First-principles data

Within PBEsol, ordered Hf<sub>0.5</sub>Ti<sub>0.5</sub>Rh<sub>3</sub> (space group No. 123) (under biaxial strain of -2.4% in the (001) plane) is found to have a cell volume per atom of 13.9 Å³ per atom.